Computed values

[r2SCAN+D3(BJ)-ATM+SOC] ZrTe2 [R-3m], at 1.5 GPa: average volume per atom = 30.5 Å³/atom
[LC-ωPBE] NaAlMo2O8 [P-3m1]: softest optical mode frequency at q = 0 (negative if unstable) = 45.46 1/cm